| formula | method | new Hf–Cl bond length in the first product [angstrom] | Hf-Cl Mayer BO (bond formed, product 1) | charge on Hf in the first product from Hirshfeld population analysis [e] | Si–N internuclear separation for the new bond in the second-listed product [angstrom] | Si–N Mayer bond order in the second product (new bond) | Hirshfeld atomic charge of Si in the second reaction product [e] |
|---|---|---|---|---|---|---|---|
| gas-phase ligand exchange Hf(N(CH3)2)3Cp + SiH2Cl2 → Hf(N(CH3)2)2CpCl + SiH2ClN(CH3)2 | ωB97X-D3(BJ) | 2.41 | 1.01 | 0.58 | 1.70 | 1.21 | 0.36 |